First-principles data

crystal, symmetry, system, theory, remark, change in rigid work of separation per W atom relative to the pure crystal [eV], maximum traction under rigid separation (estimated at the r2SCAN peak-traction opening) [GPa], relative change in cohesive strength vs. the pure crystal (estimated at the r2SCAN peak-stress separation) [%]
Ir, Fm-3m, "cleavage through a sheet of W on Ir sites in the (111) plane, 3.91 W per nm² or 1 per 4 primitive cells of the plane, neutral cell, cut between atomic planes 2.22 Å apart", PBEsol on rescaled r²SCAN geometries, not checked against measurements, 0.58, 46.4, 3.8